When CaRuSn4 in I4/mcm is calculated with DFT (r2SCAN), the mean imaginary dielectric constant ε₂ due to interband transitions at wavelengths of 800 to 2500 nm is 27. When Y3Pd12Ga in P4/mmm is calculated with DFT (r2SCAN), the mean imaginary dielectric constant ε₂ due to interband transitions at wavelengths of 800 to 2500 nm is 24. When InNb4GeC2 in P-6m2 is calculated with DFT (r2SCAN), the mean imaginary dielectric constant ε₂ due to interband transitions at wavelengths of 800 to 2500 nm is 37. When ZnTa in P4/mmm is calculated with DFT (r2SCAN), the mean imaginary dielectric constant ε₂ due to interband transitions at wavelengths of 800 to 2500 nm is 34. We ran DFT (r2SCAN) on In2Ce in Imma and found that its mean imaginary dielectric constant ε₂ due to interband transitions at wavelengths of 800 to 2500 nm is 34. We ran DFT (r2SCAN) on SnPd8Si2 in C2/m and found that its mean imaginary dielectric constant ε₂ due to interband transitions at wavelengths of 800 to 2500 nm is 27. When PtPd2As in Cmcm is calculated with DFT (r2SCAN), the mean imaginary dielectric constant ε₂ due to interband transitions at wavelengths of 800 to 2500 nm is 36. When CuIr3La2As4 in P-4m2 is calculated with DFT (r2SCAN), the mean imaginary dielectric constant ε₂ due to interband transitions at wavelengths of 800 to 2500 nm is 29. When Au2Pd3Hf in Cmmm is calculated with DFT (r2SCAN), the mean imaginary dielectric constant ε₂ due to interband transitions at wavelengths of 800 to 2500 nm is 23. When Y8SiTe4Se3 in R-3m is calculated with r2SCAN+rVV10, the mean imaginary dielectric constant ε₂ due to interband transitions at wavelengths of 800 to 2500 nm is 16. We ran DFT (r2SCAN) on Sn2In2Ba3 in C2/m and found that its mean imaginary dielectric constant ε₂ due to interband transitions at wavelengths of 800 to 2500 nm is 14. When Ni5Ir in P-62m is calculated with DFT (r2SCAN), the mean imaginary dielectric constant ε₂ due to interband transitions at wavelengths of 800 to 2500 nm is 63. We ran DFT (r2SCAN) on AcOsAl4Si2 in P4/mmm and found that its mean imaginary dielectric constant ε₂ due to interband transitions at wavelengths of 800 to 2500 nm is 34. When Y3PtAg2 in P-3m1 is calculated with DFT (r2SCAN), the mean imaginary dielectric constant ε₂ due to interband transitions at wavelengths of 800 to 2500 nm is 35. When Ni3C in P6_322 is calculated with DFT (r2SCAN), the mean imaginary dielectric constant ε₂ due to interband transitions at wavelengths of 800 to 2500 nm is 35. We ran DFT (r2SCAN) on Zn2Sr3Ge2 in C2/m and found that its mean imaginary dielectric constant ε₂ due to interband transitions at wavelengths of 800 to 2500 nm is 14. When CaPtCuAl5 in Imm2 is calculated with DFT (r2SCAN), the mean imaginary dielectric constant ε₂ due to interband transitions at wavelengths of 800 to 2500 nm is 30. We ran DFT (r2SCAN) on BaPt3GeSb in Cmcm and found that its mean imaginary dielectric constant ε₂ due to interband transitions at wavelengths of 800 to 2500 nm is 13. When Nb4As3 in Cmcm is calculated with DFT (r2SCAN), the mean imaginary dielectric constant ε₂ due to interband transitions at wavelengths of 800 to 2500 nm is 45. We ran DFT (r2SCAN) on La2Rh4InGe3 in P-4m2 and found that its mean imaginary dielectric constant ε₂ due to interband transitions at wavelengths of 800 to 2500 nm is 37. We ran DFT (r2SCAN) on Ga2MoHf in Pnma and found that its mean imaginary dielectric constant ε₂ due to interband transitions at wavelengths of 800 to 2500 nm is 37. When GaZn4Ca2Si3 in P-4m2 is calculated with DFT (r2SCAN), the mean imaginary dielectric constant ε₂ due to interband transitions at wavelengths of 800 to 2500 nm is 14. We ran r2SCAN+rVV10 on La4GaBiN in Cmcm and found that its mean imaginary dielectric constant ε₂ due to interband transitions at wavelengths of 800 to 2500 nm is 22. We ran DFT (r2SCAN) on IrRuMn6 in P4/m and found that its mean imaginary dielectric constant ε₂ due to interband transitions at wavelengths of 800 to 2500 nm is 40. When PtDyAs in P6_3/mmc is calculated with DFT (r2SCAN), the mean imaginary dielectric constant ε₂ due to interband transitions at wavelengths of 800 to 2500 nm is 23. When RhNi2 in Cmcm is calculated with DFT (r2SCAN), the mean imaginary dielectric constant ε₂ due to interband transitions at wavelengths of 800 to 2500 nm is 59. We ran DFT (r2SCAN) on Pd2Fe in I4/mmm and found that its mean imaginary dielectric constant ε₂ due to interband transitions at wavelengths of 800 to 2500 nm is 33. We ran DFT (r2SCAN) on ZrRu4Sn3 in I4/mmm and found that its mean imaginary dielectric constant ε₂ due to interband transitions at wavelengths of 800 to 2500 nm is 19. When Zn2Ca2I in P6_3/mmc is calculated with r2SCAN+rVV10, the mean imaginary dielectric constant ε₂ due to interband transitions at wavelengths of 800 to 2500 nm is 13. We ran DFT (r2SCAN) on Zn3CuNi2Hf3 in P-62m and found that its mean imaginary dielectric constant ε₂ due to interband transitions at wavelengths of 800 to 2500 nm is 29. We ran DFT (r2SCAN) on Au5NiMg6 in Cmmm and found that its mean imaginary dielectric constant ε₂ due to interband transitions at wavelengths of 800 to 2500 nm is 27. When HfMgSc2As4 in P2/m is calculated with DFT (r2SCAN), the mean imaginary dielectric constant ε₂ due to interband transitions at wavelengths of 800 to 2500 nm is 9.8.